a-SiO2 surface at a coverage of 4.1 OH/nm², band of the twist of CH2 bonded to C and Si (mixed with the rock of CH3 bonded to C; one mode per cell) at the reacting site before the step O-H* + O-Si(nPr)Cl2* → (O)2Si(nPr)Cl* + HCl (earlier: Si(nPr)Cl3 binds at O-H and loses Cl as HCl), A_cell = 1.5 nm² by GGA-PBEsol (remark: not checked against measurements; one small patch, and a learned potential made the glass; rough, from few k-points) → infrared intensity (per cell, summed over both in-plane directions) 0.9 km/mol